Simulation summary

tetragonal Mg₄Pt₅Al (space group P4/mmm), neutral magnesium-on-platinum antisite defect (MgPt) (site 1 of 3), supercell size: 40 atoms / BEEF-vdW / mean density of states in a window of roughly ±0.4 eV centred on EF 0.250 states/eV per atom
orthorhombic ordered FeCo₂Si₀.₅Ge₁.₅ (space group Pmm2) / DFT-PBEsol / average distance from Si to its 6 nearest neighbors 2.336 Å
monoclinic Ni₂ZnSn₄ (space group C2/m) / DFT (LDA) / mean density of states in a window of roughly ±0.4 eV centred on EF 0.391 states/eV per atom
Pd8Te, (110) film, about 12 Å thick, with Pt for the outermost Pd / DFT-r2SCAN / mean density of states in a window of roughly ±0.2 eV centred on EF 1.037 states/eV per atom
Pt3NiAl5 (space group P3m1), Ga substituting for Al (site 4 of 5), 1 in 20 / DFT-HSE06 (remark: doubtful: it includes the strain energy of another functional's geometry) / substitution energy E_sub 0.5 eV
scheelite-type LuVO4 (space group I41/a), (101) surface, 4.5 Å film / DFT-PBEsol / electron affinity 3.7 eV
tetragonal Mg₂MnAu₉ (space group P4/mmm), neutral gold-site vacancy (VAu) (site 4 of 4), supercell size: 24 atoms / DFT-HSE06 / mean density of states in a window of roughly ±0.4 eV centred on EF 0.240 states/eV per atom / spin polarization P close to the Fermi level -7.13 % / total spin magnetic moment of the cell 9.661 Bohr magnetons / maximum site-projected spin moment 4.611 Bohr magnetons
Nb8CuRh7 (space group C2/m), far pair / DFT-r2SCAN / mean density of states in a window of roughly ±0.4 eV centred on EF 0.816 states/eV per atom / pair association energy (negative favors association) 0.022 eV
monoclinic Rb₂CdSbH (space group P2₁/m), indium substituting for cadmium (InCd), site fraction 1/6 / DFT-PBEsol (remark: doubtful: it relaxed to a cell whose proportions differ from the given one's by over 8%) / total spin magnetic moment of the cell 1 Bohr magnetons / maximum site-projected spin moment 0.053 Bohr magnetons
cubic SrIn₂O₄ (strontium indate) (space group Fd3̄m), nitrogen substituting for oxygen (NO), site fraction 1/16 / r²SCAN+D3(BJ)-ATM / substitution energy E_sub 5.0 eV
monoclinic TiCl₂ (titanium dichloride) (space group C2/m), ultrathin sheet, 1L / EV93 / IP 4.3 eV
(110) tetragonal MgSc₃Fe₂ surface (space group P4/mmm), d_slab = 8.8 Å / DFT-PBEsol / vacuum work function 3.7 eV
(110) monoclinic Ba₅Bi₂O₂ surface (space group C2/m), d_slab = 10.3 Å / HSE12 / calculated energy gap 1.0 eV
(101̄0) hexagonal Zr₃RhPd₂Al₃ surface (space group P6̄2m), d_slab = 6.2 Å / BEEF-vdW / vacuum work function 3.7 eV
hexagonal Pt₂Sn₃ (space group P6₃/mmc), germanium substituting for platinum (GePt), doped with 25% germanium / r²SCAN+SOC / mean density of states in a window of roughly ±0.4 eV centred on EF 0.384 states/eV per atom
orthorhombic In₃Ga₃P₄As₂ (space group Pmm2), neutral phosphorus-on-indium antisite defect (PIn) (next to 2 As and 2 P), relative to the pure elements, supercell of 24 atoms / DFT-HSE06 (remark: doubtful: it includes the strain energy of another functional's geometry) / formation enthalpy 2.4 eV
(001) orthorhombic TiV₂Si₆ surface (space group C222), d_slab = 6.4 Å / DFT-r2SCAN / surface energy per unit area 2.1 J m-2
Sb2STe2 (space group R-3m), sheet, 1 layer / HISS / electron affinity 4.1 eV
(001) orthorhombic AgAl surface (space group Pmmn), d_slab = 4.7 Å / TM (remark: doubtful) / mean density of states in a window of roughly ±0.2 eV centred on EF 0.441 states/eV per atom
SnSi6C7 (space group R3) / DFT (LDA) / calculated largest energy gap near the Fermi level 1.466 eV / calculated energy gap between occupied and unoccupied states 1.466 eV
cubic Mg₂GeO₄ (magnesium orthogermanate) (space group Fd3̄m), lead substituting for magnesium (PbMg), site fraction 1/16 / DFT-PBEsol / calculated largest energy gap near the Fermi level 1.711 eV / calculated energy gap between occupied and unoccupied states 1.711 eV [expt.: Mg2GeO4 (spinel, Fd-3m): optical gap 5.1 eV (film, spectroscopic ellipsometry)]
Ag5Cu4 (space group I4mm), neutral Ag vacancy (site 1 of 5), 36-atom cell, Ag-rich / DFT-HSE06 (remark: doubtful: it includes the strain energy of another functional's geometry) / formation enthalpy 0.7 eV
Ti3Fe2Al (space group P4/mmm), neutral Fe-on-Ti antisite (13-fold site), 24-atom cell, from the pure elements / mBEEF (remark: doubtful: it includes the strain energy of another functional's geometry) / formation enthalpy 0.4 eV
orthorhombic Li₃TaNb₂Co₃Al₃ (space group Imm2) / r²SCAN+rVV10 (remark: doubtful) / effective mass of electrons 0.33 m_e